{"formula": "amorphous InGaZnO4 of low density (5.53 g/cm³)", "case": "In atom (bonded to 5 O; 3.61 Å from the defect) at an O vacancy (charge +2; the missing O was bonded to 1 In and 2 Ga; nearest metals In at 2.1 Å, Ga at 2.6 Å, Ga at 2.6 Å, In at 3.3 Å and Zn at 3.4 Å)", "xc": "LAK on r²SCAN geometries", "remark": "such values missed their lab check, which had only other elements; a learned potential made the glass; the sign means little, as η is near 1", "¹¹⁵In NMR quadrupolar coupling parameter C_Q [MHz]": 161}
{"formula": "bare TiN(100)", "case": "reaction toluidine → C7H8N* + H* (by C-H scission, with the H going to the surface's N; toluidine = p-toluidine), 1.16 nm² cell", "xc": "r²SCAN+rVV10", "remark": "not checked against measurements", "reaction energy with the products still adsorbed, referenced to the separated reactants [eV]": -0.47}
{"formula": "CH₃CH(ads) → CH₂CH(ads) + H(ads) on the Pt(111) surface", "xc": "optB88-vdW//rev-vdW-DF2", "remark": "not checked against measurements", "reaction energy E_rxn, non-interacting separate adsorbates [eV]": -0.12}
{"formula": "a-In–Ga–Zn–O with cation ratio In:Ga:Zn = 2:3:1", "case": "In atom (neighbours O at 2.11, 2.11, 2.14, 2.17 and 2.19 Å; nearest metal Zn at 2.88 Å; 4.65 Å from the defect) at an O vacancy (charge +1; the missing O was bonded to 2 In and 1 Ga; nearest metals In at 2.3 Å, In at 2.4 Å, Ga at 2.9 Å, In at 3.0 Å and Zn at 3.4 Å)", "xc": "LAK on r²SCAN geometries", "remark": "not checked against measurements; a learned potential made the glass; it may ionize in a larger cell; the isotropic part lacks core polarization; this form is never the stable one in HSE06", "isotropic hyperfine interaction with the indium-115 nucleus [MHz]": 209, "principal hyperfine parameter A_ii of ¹¹⁵In (smallest in magnitude) [MHz]": 208, "¹¹⁵In hyperfine interaction along the principal axis of second-strongest coupling [MHz]": 209, "largest-magnitude principal value of the ¹¹⁵In hyperfine tensor [MHz]": 210}
{"formula": "a shorted capacitor of tetragonal (P4mm) PbTiO3 (001) between SrO-ended SrRuO3(001) electrodes", "case": "17 cation planes thick, ending in TiO2, cubic perovskite SrRuO3 strained to fit the film, abrupt single-domain model, with Hf in place of all the outermost cations at its top interface, polarized toward the top interface, planes counted from the interface that the polarization points away from", "xc": "r²SCAN+rVV10", "remark": "not checked against measurements", "cation ⟨q_Bader⟩ in cation layer 1 [e]": 2.30, "cation ⟨q_Bader⟩ in cation layer 2 [e]": 1.44, "cation ⟨q_Bader⟩ in cation layer 3 [e]": 2.31, "cation ⟨q_Bader⟩ in cation layer 4 [e]": 1.44, "cation ⟨q_Bader⟩ in cation layer 5 [e]": 2.31, "cation ⟨q_Bader⟩ in cation layer 6 [e]": 1.44}
{"formula": "(001) face of silicon (2×1 structure, rest of the surface covered with H)", "case": "band of the Ge-Si stretch of SiH3 bonded to Ge (mixed with the motion of the slab's own bonds; one mode per cell) at the reacting site after the step SiH3Cl(g) → SiH3* + Cl* (at neighbouring atoms of two dimers in one row (bare Ge and bare Ge)), 2.4 nm² surface cell", "xc": "r²SCAN+rVV10", "remark": "not checked against measurements; this method's intensities are noisy on Si and Ge, and weak ones by twofold or more; the product may have lower forms", "out-of-plane IR intensity per cell [km/mol]": 0.0}
{"formula": "CHCCH adsorbed on Ru(10-11)", "xc": "optB88-vdW//rev-vdW-DF2", "remark": "the same calculation in rev-vdW-DF2 missed its lab check", "formation energy w.r.t. CH₄(g) + H₂(g) [eV]": 2.38}
{"formula": "aqueous cleavage of the Si-O bond of Si(C3H7)(OH)2-OSiH3 (a cluster model of a low-k film or a silane's monolayer) by OH⁻", "case": "associative attack at 1 molar etchant, with 3 more water molecules included explicitly", "xc": "r²SCAN-D4/SMD//B3LYP-D4", "remark": "this method missed its lab check", "reactant-complex free energy at 25 °C, referenced to the free reactants [kJ mol⁻¹]": -14.4, "first transition-state free energy referenced to the reactants at infinite separation (silicon–oxygen bond formation, 25 °C) [kJ mol⁻¹]": 46.5, "relative Gibbs energy of the intermediate adduct (25 °C, separated reactants taken as zero) [kJ mol⁻¹]": 31.8, "Gibbs free energy of TS2 (Si–O bond cleavage) relative to the separated reactants at 25 °C [kJ mol⁻¹]": 39.1, "free energy of the product complex with respect to the isolated reactants at 25 °C [kJ mol⁻¹]": -17.9}